formula	symmetry	method	result
Ba2SrSn2	P4/mbm	r²SCAN	shortest Sn–Sn bond length 2.93 Å; minimum Sr–Sn interatomic distance 3.59 Å; minimum Ba–Sn interatomic distance 3.69 Å
sodium phosphide	P63cm, #185	r2SCAN shifted to the HSE06 gap	long-wavelength refractive index 2.58; ion-clamped dielectric constant 6.64; RI at 589 nm 2.93; birefringence Δn at long wavelengths 0.064; birefringence at 589 nm 0.225; optical absorption edge at 1 μm⁻¹ (direct transitions only) 1.12 eV
TlPu2F8	C2/m, #12	r2SCAN+U	DOS at the Fermi level 0.74 per eV per atom
CaSc2Se4	Fd-3m, #227	r2SCAN+rVV10	electron density-of-states effective mass 1.1 m_0; effective conduction band density of states (300 K) 2.8e+19 cm⁻³; E_CB2 − E_CB1 0.00 eV; mh 2.1 m_0; density-of-states mass md* for holes 6.1 m_0; NV (300 K) 3.8e+20 cm⁻³
Rb2USe2S2	Immm, #71	r2SCAN+rVV10	electron density-of-states effective mass 6.7 m_0; effective conduction band density of states (300 K) 4.4e+20 cm⁻³; E_CB2 − E_CB1 0.05 eV; mh 1.2 m_0; density-of-states mass md* for holes 1.2 m_0; NV (300 K) 3.3e+19 cm⁻³
TcOI2	Immm	r2SCAN+rVV10	minimum Tc–O interatomic distance 1.86 Å; minimum Tc–I interatomic distance 2.74 Å
Na5CuAs2	P63/mmc, #194	r²SCAN	bandgap (r2SCAN, SOC not included) 0.75 eV
LaYBiTe	R3m, #160	r2SCAN+rVV10	Te 5p PDOS at EF (states/eV/Te atom) 0.063